Computed values

Within PET-OMat-S (machine-learned potential), W1 Zn7 in I4/mmm is found to have a ΔE$_f$ of 0.10 eV atom⁻¹.
Within SOGGA11, C8H6O2 in P21/c (remark: doubtful: it includes the strain energy of another functional's geometry) is found to have a ΔE$_f$ of -0.12 eV atom⁻¹.
Within GGA-PBEsol, Al1 As1 Ga2 In2 P4 in Cm (uniaxial [100] strain of +1.2%) is found to have an average volume per atom of 22.8 A^3/atom.
Within HSE06+D3(BJ), Hf1 Nb1 Pt1 S6 in P3m1 (uniaxial [11-20] strain of +2%) is found to have a calculated E$_{gap}$ of 0.00 eV.